{"formula": "YSc2InN", "sg": "P4/mmm", "case": "+1.5% [110] uniaxial strain, lateral dimensions fixed", "xc": "r2SCAN", "lowest optical phonon at the zone centre (negative if imaginary) [cm⁻¹]": 110.6}
{"formula": "MnCo2Ge", "sg": "Fm-3m", "case": "+0.8% uniaxial strain along [111]", "xc": "LAK", "density of states within about 0.2 eV of the Fermi level [states/eV per atom]": 0.367, "mean Fermi velocity [10⁵ m/s]": 5.183, "spin polarisation near the Fermi level [%]": 37.54, "largest spin moment on one atom [μB]": 3.304, "experiment": "unstrained MnCo2Ge (L21, Fm-3m): ordered moment 3.6 μB (for Mn)"}
{"formula": "TlCdBiCl6", "sg": "P312", "xc": "PBEsol", "elastic constant C13 [GPa]": 12.96, "elastic constant C33 [GPa]": 14.94, "elastic constant C44 [GPa]": 7.11, "Poisson's ratio (Hill average)": 0.348, "longitudinal speed of sound in a polycrystal [km/s]": 2.380, "transverse speed of sound in a polycrystal [km/s]": 1.149}
{"formula": "LuSe2", "sg": "C2/m", "xc": "r2SCAN", "lowest optical phonon at the zone centre (negative if imaginary) [cm⁻¹]": 55.48, "mean electronic relative permittivity": 7.817, "long-wavelength refractive index (mean over directions)": 2.796}
{"formula": "SrGe2I6", "sg": "C2/m", "xc": "r²SCAN+rVV10", "remark": "doubtful", "hole mass (harmonic mean over directions) [m_e]": 1.132}
{"formula": "MgHgGe2As4", "sg": "I-4", "case": "+1.2% strain applied along the [001] axis", "xc": "r²SCANh", "volume [Å³/atom]": 24.9}
{"formula": "Al4P3As", "sg": "Amm2", "xc": "r2SCAN", "mean electron effective mass [m_e]": 0.31}
{"formula": "Nb2CoRh5", "sg": "I4/mmm", "xc": "HSE06", "density of states within about 0.4 eV of the Fermi level [states/eV per atom]": 0.403, "energy of mixing from NbRh3 and NbCo3 in the Pm-3m structure [meV/atom]": 20.16}